When the reaction Zr* + 4 F* + 2 Hacnac(g) → ZrF2(acnac)2(g) + 2 HF(g) (acnac = 4-iminopent-2-en-2-olate) at the added Zr atom (originally bonded to 6 F) on β-ZrF4(100) with one added ZrF4 unit (1.54 nm² cell) is calculated with RPBE//r²SCAN+rVV10 (remark: r2SCAN+rVV10 missed its lab check on which materials etch), the overall energy of reaction per atom etched is 0.43 eV.
When the reaction Zr* + 4 F* + 3 SiBr4(g) → Zr vacancy + ZrFBr3(g) + 3 SiFBr3(g) at a top Zr atom (originally bonded to 6 F; already out on the surface, 6.4 Å from its lattice site) on surface-fluorinated monoclinic ZrO₂(1̄11) (F coverage: 18.0 atoms/nm²) (in a rebuilt form of the surface, 1.33 nm² cell) is calculated with ωB97M-V//r²SCAN+rVV10 (remark: r2SCAN+rVV10 missed its lab check on which materials etch; the surface has many rebuilt forms, and lower ones may exist; the surface is metastable, as it has a lower form), the overall energy of reaction per atom etched is 1.57 eV.
We ran r²SCAN+rVV10 on the reaction Al* + 3 F* + 3 CF3COOH(g) → Al vacancy + Al(CF3COO)3(g) + 3 HF(g) at a top Al atom (originally bonded to 3 O and 3 F) on fluorinated α-Al₂O₃(0001) with 15.3 F/nm² (1.37 nm² cell) (remark: this method missed its lab check on which materials etch) and found that its overall energy of reaction per atom etched is 4.78 eV.
When the reaction Al* + 3 F* + 3 H(Me2amd)(g) → Al vacancy + Al(Me2amd)3(g) + 3 HF(g) (Me2amd = N,N'-dimethylacetamidinate) at a top Al atom (originally bonded to 5 F) on α-AlF3(11-20) (1.39 nm² cell) is calculated with r²SCAN+rVV10 (remark: this method missed its lab check on which materials etch), the overall energy of reaction per atom etched is 5.22 eV.
We ran r²SCAN+rVV10 on the reaction Ga* + 3 F* + DME(g) → Ga vacancy + GaF3(DME)(g) (DME = 1,2-dimethoxyethane) at a top Ga atom (originally bonded to 5 F) on GaF3(01-12) at its fivefold site (2.01 nm² cell) (remark: not checked against measurements) and found that its overall energy of reaction per atom etched is 3.16 eV.
When the etch reaction CuCl(s) + dmpe(g) → CuCl(dmpe)(g) (dmpe = 1,2-bis(dimethylphosphino)ethane) of crystalline CuCl (F-43m) is calculated with RPBE//r²SCAN+rVV10 (remark: only r2SCAN+rVV10 has a lab check's verdict), the overall energy of reaction per atom etched is -0.97 eV.
We ran r²SCAN+rVV10 on the etch reaction SnF4(s) + 4 NH3(g) → Sn(NH2)4(g) + 4 HF(g) of bulk SnF4 (I4/mmm) and found that its overall energy of reaction per atom etched is 4.41 eV.
We ran RPBE//r²SCAN+rVV10 on the etch reaction SnO2(s) + 4 Htfac(g) → Sn(tfac)4(g) + 2 H2O(g) (tfac = trifluoroacetylacetonate) of crystalline SnO₂ (P42/mnm) (remark: only r2SCAN+rVV10 has a lab check's verdict) and found that its overall energy of reaction per atom etched is 1.38 eV.
We ran RPBE//r²SCAN+rVV10 on the reaction Hf* + 4 F* + 3 iPrOH(g) → Hf vacancy + HfF(OiPr)3(g) + 3 HF(g) at a top Hf atom (originally bonded to 6 F) on HfF₄(100) surface (1.52 nm² cell) (remark: r2SCAN+rVV10 missed its lab check on which materials etch) and found that its overall energy of reaction per atom etched is 2.36 eV.
We ran rev-vdW-DF2//r²SCAN+rVV10 on the reaction La* + 3 Cl* + 3 CH3SH(g) → La vacancy + La(SCH3)3(g) + 3 HCl(g) at a top La atom (originally bonded to 8 Cl) on LaCl₃(101̄0) surface (1.96 nm² cell) (remark: r2SCAN+rVV10 missed its lab check on which materials etch) and found that its overall energy of reaction per atom etched is 6.98 eV.
When the etch reaction SrF2(s) + 2 PEt3(g) → SrF2(PEt3)2(g) of crystalline SrF₂ (Fm-3m) is calculated with RPBE//r²SCAN+rVV10 (remark: only r2SCAN+rVV10 has a lab check's verdict), the overall energy of reaction per atom etched is 2.48 eV.
When the etch reaction FeCl2(s) + HI(g) → FeClI(g) + HCl(g) of bulk FeCl2 (C2/m) is calculated with RPBE//r²SCAN+rVV10 (remark: only r2SCAN+rVV10 has a lab check's verdict), the overall energy of reaction per atom etched is 0.57 eV.